DFT results

- 3-cation-layer free-standing R3 HfO<sub>2</sub>(111) slab, indexed on a 5.1 × 5.1 × 5.1 Å cell, bare, faces named by its polarization as cut: r2SCAN+rVV10 (remark: not checked against measurements; the film left that phase as it relaxed, and what it became depends on the search) average nearest-neighbour bond length in cation plane 1 starting from the polarisation's positive face 2.165 Å, average nearest-neighbour bond length in cation plane 2 starting from the polarisation's positive face 2.159 Å, average nearest-neighbour bond length in cation plane 3 starting from the polarisation's positive face 2.165 Å
- interstitial H in amorphous InGaZnO4 (cooled at 3 K/ps), 168-atom sample no. 5, Fermi level at the conduction band minimum, against ½H2: HSE06 (relaxed in HSE06) (remark: a learned potential made the glass; not checked against measurements) E<sub>f</sub> at the most stable site (q = +1) -0.78 eV, formation energy of the charge -1 defect at its most stable site, with only hydrides counted in the -1 state 0.63 eV
- single-silanol-terminated (101) surface of α-cristobalite SiO<sub>2</sub> with a hydroxyl density of 4.9 nm⁻², etch step (*O)3Si(OCH3) + HF(g) + H2O(g) → (*O)2SiF(OCH3) + *OH + H2O(g) (HF breaking the Si-O back bond, with H2O as the proton's relay), 1.63 nm² cell: rev-vdW-DF2//r2SCAN+rVV10 (remark: not checked against measurements; the product is barely a minimum) energy of reaction from infinitely separated reactants to surface-bound products prior to desorption -0.14 eV
- amorphous ternary oxide containing indium and zinc in a mole ratio of 1 to 3, O atom (neighbours Zn at 1.94 Å (which has 4 O), Zn at 1.96 Å (3 O), Zn at 2.16 Å (5 O), In at 2.27 Å (6 O); 2.52 Å from the defect) at an O vacancy (charge +2; the missing O was bonded to 1 In and 3 Zn; nearest metals Zn at 2.1 Å, In at 2.2 Å, Zn at 2.3 Å, Zn at 2.4 Å and In at 3.4 Å), 1 eV broadening, energy scale calibrated to ZnO's measured peak: LAK with a full core hole on r2SCAN geometries (remark: not checked against measurements; a learned potential made the glass; includes a lasting rearrangement of the glass) cross section at the 1st of 4 maxima in the O K-edge NEXAFS spectrum 1.12 Mb, X-ray absorption cross-section σ at the 2nd of 4 O K-edge peaks 0.74 Mb, σ<sub>peak</sub> (O K-edge XAS, peak 3 of 4) 0.70 Mb, O K-edge NEXAFS peak height (absolute cross section, 4th of 4 peaks) 0.42 Mb
- aqueous cleavage of the Si-O bond of SiF3-OSO2OH (a cluster model of SiO2 in sulfuric acid) by F⁻, 3 further explicit waters, etchant at 1 mol/L, associative path: ωB97M-V/SMD//B3LYP-D4 (remark: this method missed its lab check) E<sub>elec</sub>(RC) rel. to isolated reactants -144.3 kJ/mol, electronic energy ΔE of transition state 1 (hydrogen transfer and Si–F bond formation) referenced to the free reactants -142.6 kJ/mol, electronic energy of the first intermediate (adduct) relative to the separated reactants -204.8 kJ/mol, electronic energy of the second transition state relative to the separated reactants (Si-O forms and H transfer) -189.0 kJ/mol, E<sub>elec</sub> rel. to isolated reactants (2nd intermediate, adduct) -215.2 kJ/mol, ΔE‡ of TS3 for 2 H transfers, measured from the separated reactants -190.6 kJ/mol
- amorphous WO<sub>3</sub> surface bearing 4.1 OH groups per square nanometer, a model of the native oxide on W metal, MoO2Cl2 adsorbed on a full inhibitor layer of acetic acid (bound by AcOH + OH* → C2H3O2* + H2O; 3.4 per nm²), 1.46 nm² cell: transition-state theory on rev-vdW-DF2//r2SCAN+rVV10 (remark: not checked against measurements; one patch of a glass that a learned potential made; with estimated vibrations) Arrhenius activation energy of molecular desorption at 400 °C 0.64 eV, log10 of the rate coefficient for molecular desorption in s⁻¹ at 250 °C 11.7, log10 of the rate coefficient for molecular desorption in s⁻¹ at 400 °C 13.1
- Si, substitutional nitrogen adjacent to interstitial fluorine, charge 0, C1 but nearly Cs symmetry, local vibrational mode: the highest of 3, mainly a stretch of Si-F: DFT-r2SCAN harmonic wavenumber shift Δν for ¹⁵N-for-¹⁴N substitution at the defect's nitrogen atom -0.6 1/cm, harmonic frequency shift on substituting ³⁰Si for ²⁸Si at a neighboring site 1.61 Å from the defect F atom -9.4 1/cm
- Al<sub>2</sub>O<sub>3</sub>-covered, cation-terminated In<sub>0.5</sub>Ga<sub>0.5</sub>As(001), O atom (bonded to 3 Al at 1.80 to 1.96 Å; 2.7 Å from the defect's centre; 2.6 Å into the amorphous Al2O3 from the interface) at an O vacancy (charge +2; 3.3 Å into the amorphous Al2O3 from the interface) in a stack: r2SCAN ΔSCF on HSE06 geometries (remark: atoms' shifts narrowly missed their lab check; one small model of the interface; the alloy is an ordered stand-in) O 1s CLS vs. mean BE inside defect-free a-Al<sub>2</sub>O<sub>3</sub> 0.18 eV
- the reaction CH3C(CH2)NH2* → CH3C(CH2)NH* + H* on Cu(111): optB88-vdW//rev-vdW-DF2 (remark: the same calculation in rev-vdW-DF2 missed its lab check) activation barrier relative to the adsorbed reactant 1.29 eV, TS energy vs. gas-phase reactant 0.38 eV
- single Ru adatom on Ru(0001) at −3% biaxial strain: r2SCAN+rVV10 (remark: functionals disagree on its spin) shortest distance to an Ru atom at the transition state of the lowest-barrier hop 2.39 Å, saddle-point height over the outermost atom of the clean surface, lowest-energy hopping path 1.98 Å, net atomic charge from Bader analysis at the saddle of the easiest hop 0.10 e, magnitude of the Hirshfeld atomic spin population N↑ − N↓ of the adatom at the easiest hop's saddle point 2.14 μ_B
- gas-phase dissociation StBu⁺ (rearranged) → tBu⁺ + S, parent molecule: tert-butanethiyl radical: ωB97M-V//ωB97X-D3(BJ) (remark: not checked against measurements) D(0 K) 3.29 eV
- Si0.5Ge0.5(100)-(2×1), with one H on each dimer atom, after adsorbing 1.6 O per nm², reaction O(g) → O(surface), 1.23 nm² cell: r2SCAN+rVV10 (remark: this method missed its lab check on metals; a rebuilt layer, which a real surface needn't reach; one random arrangement of the alloy) average reaction energy from zero to this coverage -6.52 eV